* metal-ferroelectric-metal stack of (001)-oriented P4mm KNbO3 and V(001) electrodes at zero bias, 17 cation planes thick, ending in KO, bcc V strained to fit the film, started as one domain, polarity named as it started, at the interface that the polarization points toward: r²SCAN+rVV10 (remark: not checked against measurements; the electrode is strained by up to 5.8%; the film split into two opposed domains, so its polarization and field are only means) density of atomic contacts across the interface between film-side O and electrode-side V 6.3 per nm², smallest interatomic separation between film-side O and electrode-side V 1.76 angstrom, average length of interfacial contacts between O atoms of the film and V atoms of the electrode 1.76 angstrom, density of atomic contacts across the interface between film-side K and electrode-side V 31.7 per nm², smallest interatomic separation between film-side K and electrode-side V 2.74 angstrom, average length of interfacial contacts between K atoms of the film and V atoms of the electrode 3.39 angstrom